Computed values

Within rev-vdW-DF2, Rh_2/SiO2(101) (α-cristobalite, 2.4 OSiMe3 nm⁻², 2.4 OH nm⁻²) (lowest-energy structure found, unreacted with the surface) (remark: the same calculation in r2SCAN+rVV10 missed its lab check; an atom lies within the surface; may include a change of the surface itself; rests on an intact structure that is metastable against reacting with the surface) is found to have a binding energy per atom against isolated adatoms (positive if bound) of 0.72 eV and an energy to detach one atom as an isolated adatom of 1.44 eV.

Within r2SCAN, C substituting for O, with H added, near the a-Al2O3/a-InGaZnO4 interface (6.3 angstroms inside the InGaZnO4 (amorphous) from interface 2) (remark: one site in one model; one charge is only metastable; the glass itself may hold the carrier; the passivant doesn't stay bonded at the defect; the defect moves or rebonds away from this site; includes a wider rearrangement of the stack; an unsure charge correction; its depth differs with its charge; the same calculation in HSE06 missed its lab check) is found to have a transition level above valence band of amorphous InGaZnO4 (+7/+1) of 2.45 eV.

Within r2SCAN, a Zn atom (bonded to 4 O; 3.68 Å from the defect) at an O vacancy (charge 0; the missing O was bonded to 2 In, 1 Ga and 1 Zn; nearest metals In at 1.7 Å, Zn at 1.9 Å, Ga at 2.1 Å, In at 2.7 Å and Zn at 3.7 Å) in a-InGaZnO (In:Ga:Zn = 2:1:3) (remark: such values missed their lab check; a learned potential made the glass) is found to have a quadrupole coupling C_Q of ⁶⁷Zn of 24.1 MHz and a field-gradient asymmetry η of 0.13.

Within binary-encounter-Bethe (BEB) theory on G0W0 levels//ωB97X-D3(BJ), gaseous SrI2 (name: strontium diiodide) (remark: not checked against measurements) is found to have a total electron-impact ionization cross section at 10 eV of 0.697 Å², a total electron-impact ionization cross section at 12 eV of 3.45 Å², a total electron-impact ionization cross section at 15 eV of 7.06 Å², a total electron-impact ionization cross section at 20 eV of 11.0 Å², a total electron-impact ionization cross section at 30 eV of 15.0 Å² and a total electron-impact ionization cross section at 50 eV of 16.4 Å².

Within r2SCAN, a Ga atom (bonded to 4 O; to 5 O without the defect; 3.56 Å from the defect) at an O vacancy holding one H (charge -1; as H on metal; the missing O was bonded to 2 In and 2 Zn; nearest metals In at 1.6 Å, In at 2.0 Å, Zn at 2.1 Å, Zn at 3.2 Å and Zn at 3.5 Å) in a-InGaZnO (In:Ga:Zn = 5:1:3) (remark: not checked against measurements; a learned potential made the glass; metals trap two of the electrons, and in HSE06 such forms are almost never as stable as charge +1; without the cell's charged background, about 0.2 eV higher per unit of positive charge; with the core hole its sign may differ) is found to have an initial-state Ga 1s binding-energy shift (relative to its element's mean in the defect-free film) of -0.19 eV and an initial-state Ga 1s binding-energy shift (relative to the same atom without the defect) of 0.07 eV.

Within RPBE//rev-vdW-DF2, the reaction Mo(PhEt)2* → Mo(PhEt)* + PhEt* on Mo(111) (PhEt: ethylbenzene) (remark: an adsorbate's ring lies on the surface, and has nearly left its metal; the reactant is unbound in this method, so this means little) is found to have an activation barrier from the adsorbed reactant of 0.05 eV.

Within PBEsol, substitutional Mn on Ti sites at the (101) twin boundary of C54-TiSi2 (one solute atom per 0.80 nm², Miller indices for the setting with short a, intermediate b and long c) (remark: not checked against measurements) is found to have a segregation energy from a substitutional site in bulk TiSi2 (negative if bound) (most stable site) of -0.13 eV.

Within rev-vdW-DF2, Si2Cl6 adsorbed on the Si-terminated NbSi2(10-12) surface pre-covered by 5.2 I nm⁻² (cell cross-section 1.53 nm^2) is found to have a longest Cl-Si bond length within the adsorbate of 2.06 Å and a Si-Si bond length within the adsorbate of 2.35 Å.

Within r2SCAN on HSE06 geometries, the Sr_{Hf}-Y_{Hf} complex in HfO2 (Pca21, No. 29) (charge 0, spin 1/2, about C1 symmetry, nucleus: O with 3 Hf at 2.06 to 2.22 Å and 1 O at 2.33 Å, 2.33 Å from the atom with the most spin) (remark: a lower, rearranged state exists; the electron may be partly the host's own) is found to have a quadrupole coupling eQVzz/h of ¹⁷O of -3.47 MHz and a net spin on the atom (in its Voronoi cell) of 0.249 electrons.

the aqueous cleavage of the Ge-O bond of Ge(OH)3-OGe(OH)3 (a cluster model of GeO2) by F⁻ (2 further explicit waters, etchant at 1 mol/L, associative path) was studied in PBE0-D3(BJ)/SMD//B3LYP-D4 (remark: this method missed its lab check), where its Gibbs energy barrier at 25 °C (largest rise from the reactants or any minimum reached first) equals 53.0 kJ/mol and its log10 of the Eyring rate per bond in s⁻¹ (25 °C, 1 mol/L of etchant) equals 3.5.

A Ga atom (bonded to 4 O; 2.92 Å from the defect) at interstitial H (charge -1; as a hydroxyl; nearest metals Ga at 2.3 Å, Ga at 2.5 Å, In at 2.5 Å, Ga at 2.9 Å and In at 3.0 Å) in amorphous indium gallium oxide with an atomic In:Ga ratio of 1:2 was studied in r2SCAN (remark: not checked against measurements; a learned potential made the glass; metals trap two of the electrons, and in HSE06 such forms are almost never as stable as charge +1; includes a lasting rearrangement of the glass; without the cell's charged background, about 0.2 eV higher per unit of positive charge; with the core hole its sign may differ), where its initial-state Ga 1s binding-energy shift (relative to its element's mean in the defect-free film) equals 0.26 eV and its initial-state Ga 1s binding-energy shift (relative to the same atom without the defect) equals 0.25 eV.

Within r2SCAN+rVV10, an O atom (bonded to 3 Ir of the surface) of the adsorbed product of the step OMe* → O* + CH3* (earlier: OMe is adsorbed alone) on pristine Ir(111) (surface coverage 0.98 nm⁻²) (remark: the product may have lower forms) is found to have a shortest bond length O-Ir (to the surface) of 2.03 Å, a longest bond length O-Ir (to the surface) of 2.04 Å and a height above the adsorbate-free surface's top heavy atom of 1.3 Å.

Within PBEsol ΔSCF on r2SCAN+rVV10 geometries, a surface Al atom (bonded to 8 Al, and to O of the adsorbate; level with the adsorbate-free surface's top heavy atom) beside reacted W(CO)6 (split into C6O5W (on Al) and O (on Al)) on pristine Al(111) (surface coverage 0.91 nm⁻²) (remark: its lab check passed, but had no case like this; other products may be lower) is found to have a core-level Al 2p3/2 binding energy (from the Fermi level, calibrated to one measured line) of 73.09 eV and a core-level Al 2p3/2 binding-energy shift (relative to the substrate's own line) of 0.45 eV.

a single Zn adatom at a close-packed step on the Nb(110) surface was studied in transition-state theory on r2SCAN+rVV10 with PBEsol's prefactor (remark: this method missed its lab check on barriers; the program warned about an electronic state; the slab's magnetism may be an artefact), where its rate per path of descending the step by a hop (25 °C) equals 21000 s⁻¹, its rate per path of descending the step by a hop (100 °C) equals 820000 s⁻¹, its rate per path of descending the step by a hop (250 °C) equals 5.2e+07 s⁻¹ and its rate per path of descending the step by a hop (400 °C) equals 5.2e+08 s⁻¹.

Within DLPNO-CCSD(T)/CBS//B3LYP-D4 plus ωB97M-V/SMD solvation, the oxidation of the Si-Si bond in the SiH3-SiH3 cluster (a model for silicon) by the HO2⁻ anion in aqueous medium (additional explicit waters: none, etchant: 1 mol/L, oxidation mechanism: stepwise) (remark: this method missed its lab check; with so few waters the separated reactants lie too high, so the etchant seems too reactive) is found to have a Gibbs energy of the product complex relative to the separated reactants (25 °C) of -529.1 kJ/mol.

S adsorbed on clean ZrN(100), coverage 4.8 nm⁻² (0.84 nm^2 surface supercell) was studied in r2SCAN+rVV10 (remark: a rebuilt layer, which a real surface needn't reach; from a provisional projection), where its mean S-Zr ICOHP (added S bonded to 2 Zr) equals -4.55 eV and its mean S-Zr bond order ICOBI (added S bonded to 2 Zr) equals 0.95.

t-KNbO3(001) (space group P4mm) between Ru-terminated RuAl(001) electrodes in short circuit (16 cation planes thick, ending in NbO2 below and KO above, CsCl-type RuAl strained to fit the film, abrupt single-domain model, polarized away from the top interface, at the interface that the polarization points away from) was studied in r2SCAN+rVV10 (remark: not checked against measurements; the electrode is strained by up to 5.8%), where its areal density of contacts from the film's O to the electrode's Ru equals 6.3 per nm², its shortest length of contacts from the film's O to the electrode's Ru equals 1.91 Å, its mean length of contacts from the film's O to the electrode's Ru equals 1.91 Å, its areal density of contacts from the film's K to the electrode's Ru equals 31.7 per nm², its shortest length of contacts from the film's K to the electrode's Ru equals 2.69 Å and its mean length of contacts from the film's K to the electrode's Ru equals 3.42 Å.

Interstitial N at the C core of the basal 90° Shockley partial in SiC (P63mc) (4H polytype, Burgers vector 1/3⟨1-100⟩, line along ⟨11-20⟩, glide plane (0001), core structure: glide set, with the single-period reconstruction, one defect per 12.3 Å of line) was studied in dielectric-dependent r2SCAN hybrid on r2SCAN geometries (remark: the same calculation in r2SCAN missed its lab check in Si; the core shifts or is rebuilt, so it depends on the defects' spacing), where its binding energy to the dislocation (positive if they attract, Fermi level at mid-gap, charge +1 at the core and 0 in the bulk) equals 6.13 eV.

Within HSE06 on r2SCAN geometries, AlP (F-43m) with a substitutional magnesium concentration of 1.5×10²¹ cm⁻³ (6.25% of the aluminum sublattice) (periodic dopants in the neutral charge state, lattice vectors of the r2SCAN-relaxed undoped host, spin-orbit effects omitted) (remark: not checked against measurements) is found to have a Fermi level below the valence band edge (undoped host with as many holes in rigid bands) of 0.216 eV and a density of states at the Fermi level (undoped host with as many holes in rigid bands) of 1e+22 per eV per cm³.

The S_{Si}-Se_{Si} complex in Si-I (charge +1, spin 1/2, about C3v symmetry, nucleus: Si with 4 Si at 2.35 to 2.36 Å, 4.62 Å from the atom with the most spin, mean of 3 alike) was studied in HSE06 (remark: probably depends on the cell's size; sensitive to the k-mesh), where its net spin on the atom (in its Voronoi cell) equals 0.006 electrons and its net s spin on the atom (in its PAW sphere) equals 0.001 electrons.

Within r2SCAN, interstitial H near the SiO2/Si(001) interface under 1.5% biaxial compressive strain (1.4 Å into the amorphous SiO2 from interface 1, bonded to 1 Si at charge +1, bonded to 1 O at charge -1, Fermi level at the VBM of Si, against H2 molecules) (remark: one site in one model; not checked against measurements) is found to have a formation energy (charge +1) of -0.42 eV.

Within r2SCAN+rVV10//rev-vdW-DF2, CH3N(CH)CH2(ads) → CH3NCH2(ads) + CH(ads) on NiAl(100) with Al termination (remark: the same calculation in rev-vdW-DF2 missed its lab check) is found to have an activation barrier from the adsorbed reactant of 1.22 eV.

An O atom (bonded to 3 In and 1 Zn; 2.27 Å from the defect) at an O vacancy holding one H (charge -1; as H on metal; the missing O was bonded to 3 In and 1 Zn; nearest metals In at 1.9 Å, In at 2.1 Å, In at 2.6 Å, Zn at 2.7 Å and In at 2.9 Å) in amorphous In-Zn oxide (In:Zn = 2:1) was studied in r2SCAN (remark: not checked against measurements; a learned potential made the glass; it may ionize in a larger cell; metals trap two of the electrons, and in HSE06 such forms are almost never as stable as charge +1; without the cell's charged background, about 0.2 eV higher per unit of positive charge; with the core hole its sign may differ), where its initial-state O 1s binding-energy shift (relative to its element's mean in the defect-free film) equals 0.05 eV and its initial-state O 1s binding-energy shift (relative to the same atom without the defect) equals 0.08 eV.

The Li_{Ga}-Si_{Ga} complex in beta-Ga2O3 (charge 0, at a 4-fold site of Ga, C1 symmetry, local vibrational mode: the 3rd highest of 3, mainly a stretch of O-Si) was studied in r2SCAN (remark: may lie within the host's longitudinal optical band), where its share of the mode's kinetic energy (on an O 1.67 Å from the defect's Si) equals 0.62, its share of the mode's kinetic energy (on the defect's Si) equals 0.25 and its share of the mode's kinetic energy (on an O 1.60 Å from the defect's Si) equals 0.03.